Q: What does DFT-PBEsol give for perovskite-phase CaTiO3 with 2 interstitial hydrogen and 1 calcium vacancy for every 8 formula units (minimum-energy configuration among those sampled, fully optimized, P1 symmetry, a ≤ b ≤ c in pseudocubic notation, monodomain, clamped-cell response at 0 K) (remark: the same calculation in r2SCAN+rVV10 missed its lab check; the cell is polar, so this may be a frozen ferroelectric's response; r2SCAN+rVV10 overestimates undoped CaTiO3's permittivity)?
A: The orientationally averaged static dielectric constant is 98.7, the ε_a(0) is 92.1, the static dielectric constant along b is 163 and the static permittivity parallel to the c axis is 41.1.